DFT results

r2SCAN+rVV10 gives monoclinic RbErSnTe3 (No. 11) (remark: 4f levels left out) an energy above hull of 20 meV/atom, a density of 5.55 g/cm³ and a formation energy with spin-orbit coupling of -1.149 eV/atom.